Within PBE, the (11-20) surface of SnSi3C4 (P3m1) (6.4 Å film) is found to have a surface formation energy of 2.0 J/m2.

Within PBEsol, the (010) surface of AgBiO2 (C2/m) (7.1 Å film) is found to have an electron affinity χ of 3.2 eV.

The (010) surface of H-LaBO3 (P21/m) (5.1 Å film) was studied in LDA, where its ionisation energy equals 6.7 eV.

In the lab, Cu (fcc, Fm-3m) shows a vacancy formation energy of 1.17 eV (differential dilatometry). Within PBEsol, a Va_{Cu}^× center in fcc copper (27-atom cell, from the pure elements) is found to have a formation enthalpy of 1.2 eV.

Within PBE+D3, a Sb_{S} center in Cd4S3Se (P-43m, No. 215) (1 in 12) is found to have a net spin magnetic moment per cell of 0.960 μ_B and a largest local spin magnetic moment μ_spin of 0.412 μ_B.

Within PBE+D3(BJ), the (11-20) surface of α-LiAlO2 (R-3m) (4.2 Å film) is found to have an electron affinity χ of 2.8 eV.

Within PBEsol, a Fe_{Mo} center in a sheet of molybdenum(IV) selenide (25% Fe) is found to have a theoretical maximum gap around the Fermi energy of 0.266 eV and a theoretical electronic gap between occupied and empty levels of 0.025 eV.

Within PBE+D3(BJ), a neutral O vacancy (site 2 of 3) in Mg3H4O5 (P-3m1) (48-atom cell) is found to have an average nearest-neighbor outward relaxation at the defect site of -0.934 Å and a greatest distance moved by any host atom of 0.934 Å.

A Te_{P} center (site 4 of 6) in Al4P3As (R3m, No. 160) (16.7% Te) was studied in PBEsol, where its theoretical electronic gap between occupied and empty levels equals 0.000 eV.

A sheet of FeS (P4/nmm) (5 layers) was studied in PW91 (remark: doubtful), where its DOS near E_F (about ±0.2 eV) equals 0.512 states/eV per atom.

Within rVV10, a Va_{Te}^× center (next to 3 As) in Ge2As2Te5 (P-3m1, No. 164) (36-atom cell) (remark: doubtful: the moment doesn't fit the electron count, so bands are partly filled on this k-mesh) is found to have a net spin magnetic moment per cell of 1.556 μ_B and a largest local spin magnetic moment μ_spin of 0.158 μ_B.

InGaPAs(11-20) (R3m, No. 160) (6.2 Å film) was studied in SCAN, where its electron affinity χ equals 4.6 eV.

Within LDA, HfTi3N4 (Cmmm, No. 65) is found to have a DOS near E_F (about ±0.4 eV) of 0.399 states/eV per atom.

Within LDA, a Bi_{Te} center in Cd2SeTe (Pmn21, No. 31) (12.5% Bi) (remark: doubtful) is found to have a net spin magnetic moment per cell of 0.000 μ_B and a largest local spin magnetic moment μ_spin of 0.000 μ_B.

A Cr_{Mn}^× center in manganese(II) chromite (I41md, No. 109) (28-atom cell) was studied in LDA, where its net spin magnetic moment per cell equals 1 μ_B and its largest local spin magnetic moment μ_spin equals 4.268 μ_B.

A (110) slab of indium metal (about 13 Å thick, with Ta for the outermost In) was studied in LDA, where its electron work function equals 5.0 eV.